{"formula": "SiO2 (amorphous, 4.1 surface OH per nm²)", "case": "C atom (in a molecule with no bond to the surface; bonded to 2 H, C and I) of intact adsorbed EtI, surface coverage 0.69 nm⁻²", "xc": "PBEsol ΔSCF on r2SCAN+rVV10 geometries", "remark": "not checked against measurements; one small patch, and a learned potential made the glass; the surface is metastable, as it has a lower form", "core-level C 1s binding-energy shift (relative to C bonded to 2 H, C and I in gaseous EtI) [eV]": -0.66}